{"compound": "calcium chromite spinel", "system": "temperature: 600", "method": "r²SCAN+U", "share of the heat-carrying phonons' scattering that is by four-phonon collisions at 600 K by the Boltzmann equation in r2SCAN+U [%]": 5.7, "free path beyond which half of the heat is carried at 600 K by the Boltzmann equation in r2SCAN+U [nm]": 20.2}